Calculated properties

compound & system & method & remark & result \\
\hline
bare zinc-blende ZnS(110) & surface Zn atom (bonded to 3 S, and to O of the adsorbate; 0.3 Å below the adsorbate-free surface's top heavy atom) beside intact adsorbed acetic acid, adsorbed at a surface density of 0.82 × 10¹⁴ per cm² & HSE06 ΔSCF on r2SCAN+rVV10 geometries & its lab check passed, but had no case like this; its calibration, in a metal, may not carry over & Zn 2p3/2 BE (vs. E$_{vac}$ of the adsorbate-free surface, one-point calibration to experiment) 1027.16 eV \\
NH$_{2}$ on m-ZrO$_{2}$(-111) bearing 2.3 singly coordinated OH, 2.3 bridging OH and 2.3 molecular H$_{2}$O per nm² & non-dissociative adsorption, θ = 0.75 nm⁻² & rev-vdW-DF2//r2SCAN+rVV10 & not checked against measurements & energy of adsorption, negative when adsorption is favorable -1.07 eV \\
third transition state in the aqueous cleavage of the Si-O bond of Si(OH)3-OSi(CH3)3 (a cluster model of a silylated oxide or low-k film) by HF with H3O⁺ & 3 further explicit waters, etchant at 1 mol/L, its parts already together, associative path; at this point: H transfer & ωB97M-V/SMD//B3LYP-D4 & - & bond order (Wiberg) of the Si–O linkage to the departing fragment 0.40; IAO net charge q(Si) of the central atom 1.94 e; IAO partial charge of the leaving oxygen atom -0.81 e \\
hydroxylated anatase TiO2(001), with 4.7 terminal OH per nm² & Ti atom (in Br2HOTi; bonded to O and 2 Br, and to 2 O of the surface) of the adsorbed product of the step O-TiBr3* + H2O → O-TiBr2(OH)* + HBr (earlier: TiBr4 binds at O-H and loses Br as HBr), coverage 0.78 per nm² & HSE06 ΔSCF on r2SCAN+rVV10 geometries & its lab check passed, but had no case like this; the real surface's full reconstruction is left out; its calibration, in a metal, may not carry over; the product may have lower forms; less sure for a transition metal in a compound & Ti 2p3/2 BE (vs. E$_{vac}$ of the adsorbate-free surface, one-point calibration to experiment) 462.98 eV \\